Simulation summary

Compound; Space group; Functional; Density [g/cm³]; Mean distance to the nearest neighbour [Å]; Lattice constant a [Å]; Lattice constant c [Å]; Mean distance from the Pt site to its 12 nearest neighbours [Å]
CuPt2; I4/mmm, #139; r²SCAN; 17.85; 2.643; 2.733; 11.29; 2.730